Crystal	System	Functional	Remark	Core-level C 1s binding-energy shift (relative to C bonded to 3 H and C in gaseous SiH2(NHtBu)2) [eV]	Initial-state part of the C 1s shift (relative to C bonded to 3 H and C in gaseous SiH2(NHtBu)2) [eV]	Final-state (screening) part of the C 1s shift (relative to C bonded to 3 H and C in gaseous SiH2(NHtBu)2) [eV]
low-cristobalite SiO2 (101) facet terminated by single silanols at 4.9/nm²	C atom (in a molecule with no bond to the surface; bonded to 3 H and C; one of 6 alike) of intact adsorbed SiH2(NHtBu)2, coverage = 0.61/nm2	r²SCAN ΔSCF on r²SCAN+rVV10 geometries	not checked against measurements	0.24	0.81	-0.57